First-principles data

Compound; Case; Theory; Remark; Thermodynamic charge-state transition energy (0/-1) measured from the valence band top of 4H-SiC [eV]
Si dangling bond (backed by two C and one N) with an added O near the nitrided SiO2/4H-SiC(11-20) interface; interface 2, 0.7 Å inside the 4H-SiC; TASK; "one site in one model; a lower structure may be missing; the same calculation in HSE06 missed its lab check"; 0.20
near-interface hydrogen interstitial in Al2O3/4H-SiC(0001); d = 0.4 Å into a-Al2O3, interface 2 (4H-SiC C face, (000-1)), 1C bonded at charge +1, 1C bonded at charge -1; TASK; "one site in one model; one charge is only metastable; includes a wider rearrangement of the stack; the H stays a proton, with its electrons on the stack's own atoms; the same calculation in HSE06 missed its lab check"; -2.15